Computed values

- amorphous InGaZnO4 of low density (4.75 g/cm³), Zn atom (bonded to 4 O; 3.51 Å from the defect) at interstitial H (charge -1; as H on metal; nearest metals Ga at 1.6 Å, In at 2.3 Å, Zn at 2.7 Å, Ga at 3.0 Å and Ga at 3.0 Å): DFT (r2SCAN) (remark: not checked against measurements; a learned potential made the glass; usually not the lowest form at this charge; includes a lasting rearrangement of the glass; without the cell's charged background, about 0.2 eV higher per unit of positive charge; with the core hole its sign may differ) initial-state ΔBE(Zn 1s) vs. the Zn mean in the defect-free film -0.45 eV, initial-state chemical shift of the Zn 1s XPS binding energy from the same atom's defect-free value -0.31 eV